DFT results

When Ga4AlAs5 (space group Imm2) is calculated with r2SCAN, the m_e* is 0.07 m0.
We ran LDA on Sc2GaPO7 (space group Cm) and found that its m_e* is 2.46 m0.
When ZnCdIn4O8 (space group F-43m) is calculated with PBE, the m_e* is 0.16 m0.
We ran r2SCAN on SnGeSi2O8 (space group Immm) and found that its m_e* is 0.33 m0.
We ran PBE on In2AlGaO6 (space group R3) and found that its m_e* is 0.21 m0.
We ran PBEsol on Y3GaSc6N10 (space group Pm) (remark: doubtful: the gap is so narrow that the bands may be inverted) and found that its m_e* is 0.26 m0.
When La2FeAlO6 (space group R-3) is calculated with PBE (remark: not the ground state; doubtful), the m_e* is 2.46 m0.
We ran PBE on Ga3Al2As3P2 (space group Cm) and found that its m_e* is 0.08 m0.
When an atomically thin sheet of orthorhombic germanium(II) sulfide (1 layer thick) is calculated with rev-vdW-DF2, the m_e* is 0.91 m0.
We ran PBE on InGaScAlO6 (space group R3) and found that its m_e* is 0.34 m0.
When Sb2Se2Te (space group Cm) is calculated with r2SCAN+D4, the m_e* is 1.00 m0.
We ran PBE on K4AgAuBi2 (space group C2/m) and found that its m_e* is 0.19 m0.